fragmentation of adsorbed SiCl<sub>2</sub>SiCl<sub>3</sub> into SiCl<sub>3</sub> and SiCl<sub>2</sub> adspecies on Si-terminated t-MoSi<sub>2</sub>(112); harmonic transition-state theory on optB88-vdW//rev-vdW-DF2 (remark: the same calculation in rev-vdW-DF2 missed its lab check on barriers; only an estimate, as no saddle converged); log10 k<sub>fwd</sub> (s⁻¹) at 200 °C: 4.9; log10 k<sub>fwd</sub> (s⁻¹) at 300 °C: 6.2; log10 k<sub>fwd</sub> (s⁻¹) at 400 °C: 7.1; log₁₀(k_−1/s⁻¹), reverse step, per site with θ = 1 for each reacting adsorbate, T = 300 °C: 2.6
surface reaction TiNBr<sub>2</sub>* + H* ⟶ TiNBr* + HBr* on the N/Ti-terminated TiN(100) slab; harmonic transition-state theory on RPBE//rev-vdW-DF2 (remark: freeing the products takes more than this barrier; only an estimate, as no saddle converged; a reactant or product has no intact minimum); log10 of the forward reaction rate per site in s⁻¹ at unit coverages and 200 °C: -9.3; log10 of the forward reaction rate per site in s⁻¹ at unit coverages and 300 °C: -5.2; log10 of the forward reaction rate per site in s⁻¹ at unit coverages and 400 °C: -2.3
HN(CH<sub>3</sub>)<sub>2</sub>(ads) → N(CH<sub>3</sub>)<sub>2</sub>(ads) + H(ads) on Si-terminated CoSi<sub>2</sub>(111); harmonic transition-state theory on rev-vdW-DF2 (remark: this method missed its lab check on barriers); log10 k<sub>fwd</sub> (s⁻¹) at 200 °C: 6.1; log10 k<sub>fwd</sub> (s⁻¹) at 300 °C: 7.4; log10 k<sub>fwd</sub> (s⁻¹) at 400 °C: 8.4; log₁₀(k_−1/s⁻¹), reverse step, per site with θ = 1 for each reacting adsorbate, T = 300 °C: 6.7; log10 of the reactive sticking probability at 300 °C: -0.1
reaction Ru(cyclo[C(C(CH3)2)CHCHC(CH3)CHCH])* → Ru* + cyclo[C(C(CH3)2)CHCHC(CH3)CHCH]* on Ru(0001); harmonic transition-state theory on RPBE//rev-vdW-DF2 (remark: the barrier may be too low, as DFT didn't follow the whole path); log10 k<sub>fwd</sub> (s⁻¹) at 200 °C: 5.6; log10 k<sub>fwd</sub> (s⁻¹) at 300 °C: 6.7; log10 k<sub>fwd</sub> (s⁻¹) at 400 °C: 7.4; log₁₀(k_−1/s⁻¹), reverse step, per site with θ = 1 for each reacting adsorbate, T = 300 °C: 4.5
the reaction CH3CO* → CH2CO* + H* on Ir(111); harmonic transition-state theory on RPBE//rev-vdW-DF2; log10 k<sub>fwd</sub> (s⁻¹) at 200 °C: 0.6; log10 k<sub>fwd</sub> (s⁻¹) at 300 °C: 2.6; log10 k<sub>fwd</sub> (s⁻¹) at 400 °C: 4.0; log₁₀(k_−1/s⁻¹), reverse step, per site with θ = 1 for each reacting adsorbate, T = 300 °C: 6.8
elementary step c-(CH<sub>2</sub>CHCHCHCHCH)* → C<sub>6</sub>H<sub>6</sub>* + H* over Mo(111); harmonic transition-state theory on optB88-vdW//rev-vdW-DF2 (remark: the same calculation in rev-vdW-DF2 missed its lab check on barriers); log10 k<sub>fwd</sub> (s⁻¹) at 200 °C: 10.9; log10 k<sub>fwd</sub> (s⁻¹) at 300 °C: 11.3; log10 k<sub>fwd</sub> (s⁻¹) at 400 °C: 11.6; log₁₀(k_−1/s⁻¹), reverse step, per site with θ = 1 for each reacting adsorbate, T = 300 °C: 5.0
the reaction HN(CH3)2* → N(CH3)2* + H* on Al/Sc-terminated Al3Sc(111); harmonic transition-state theory on r2SCAN+rVV10//rev-vdW-DF2 (remark: the same calculation in rev-vdW-DF2 missed its lab check on barriers); log10 k<sub>fwd</sub> (s⁻¹) at 200 °C: 3.0; log10 k<sub>fwd</sub> (s⁻¹) at 300 °C: 4.9; log10 k<sub>fwd</sub> (s⁻¹) at 400 °C: 6.2; log₁₀(k_−1/s⁻¹), reverse step, per site with θ = 1 for each reacting adsorbate, T = 300 °C: 3.3; log10 of the reactive sticking probability at 300 °C: -1.7
CCC* → C2* + C* on the Al-terminated θ-CuAl<sub>2</sub> (001) surface; harmonic transition-state theory on r2SCAN+rVV10//rev-vdW-DF2 (remark: the same calculation in rev-vdW-DF2 missed its lab check on barriers; the surface itself rearranges; a much lower path may exist); log10 k<sub>fwd</sub> (s⁻¹) at 200 °C: -1.4; log10 k<sub>fwd</sub> (s⁻¹) at 300 °C: 1.2; log10 k<sub>fwd</sub> (s⁻¹) at 400 °C: 3.0; log₁₀(k_−1/s⁻¹), reverse step, per site with θ = 1 for each reacting adsorbate, T = 300 °C: 2.4
elementary step CH<sub>3</sub>CHCH<sub>2</sub>* → CH<sub>3</sub>CHCH* + H* at the Hf/N-terminated (100) surface of HfN; harmonic transition-state theory on r2SCAN+rVV10//rev-vdW-DF2 (remark: the same calculation in rev-vdW-DF2 missed its lab check on barriers; the program warned about an electronic state); log10 k<sub>fwd</sub> (s⁻¹) at 200 °C: 3.0; log10 k<sub>fwd</sub> (s⁻¹) at 300 °C: 4.9; log10 k<sub>fwd</sub> (s⁻¹) at 400 °C: 6.2; log₁₀(k_−1/s⁻¹), reverse step, per site with θ = 1 for each reacting adsorbate, T = 300 °C: 4.7; log10 of the reactive sticking probability at 300 °C: -0.3
dissociation step Al(N(CH<sub>3</sub>)<sub>2</sub>)3F(ad) → Al(N(CH<sub>3</sub>)<sub>2</sub>)3(ad) + F(ad) on the Al/Ir-terminated IrAl(110) slab; harmonic transition-state theory on RPBE//rev-vdW-DF2; log10 k<sub>fwd</sub> (s⁻¹) at 200 °C: 7.0; log10 k<sub>fwd</sub> (s⁻¹) at 300 °C: 8.2; log10 k<sub>fwd</sub> (s⁻¹) at 400 °C: 9.1; log₁₀(k_−1/s⁻¹), reverse step, per site with θ = 1 for each reacting adsorbate, T = 300 °C: 4.9
breakdown of HCOOH* into HCO* and OH* on an Rh(111) surface carrying a preadsorbed Cl layer of 6.0 atoms per nm², 1.01 nm² cell; harmonic transition-state theory on optB88-vdW//rev-vdW-DF2 (remark: the same calculation in rev-vdW-DF2 missed its lab check on clean surfaces' barriers; the barrier may be too high, as the path starts above the reactants' lowest state); log10 k<sub>fwd</sub> (s⁻¹) at 200 °C: 1.1; log10 k<sub>fwd</sub> (s⁻¹) at 300 °C: 3.1; log10 k<sub>fwd</sub> (s⁻¹) at 400 °C: 4.4; log₁₀(k_−1/s⁻¹), reverse step, per site with θ = 1 for each reacting adsorbate, T = 300 °C: 8.2; log10 γ (reaction probability per gas-phase collision with the surface, no blocking by the layer, 300 °C): -7.3
cyclo[C(CHCH)CHCHCHCH](ads) + O(ads) → cyclo[C(CHC)CHCHCHCH](ads) + OH(ads) on Co(0001); harmonic transition-state theory on rev-vdW-DF2 (remark: this method missed its lab check on barriers; close to its periodic image, so may depend on the cell's size); log10 of the forward reaction rate per site in s⁻¹ at unit coverages and 200 °C: 0.8; log10 of the forward reaction rate per site in s⁻¹ at unit coverages and 300 °C: 2.9; log10 of the forward reaction rate per site in s⁻¹ at unit coverages and 400 °C: 4.5; log₁₀(k_−1/s⁻¹), reverse step, per site with θ = 1 for each reacting adsorbate, T = 300 °C: 5.0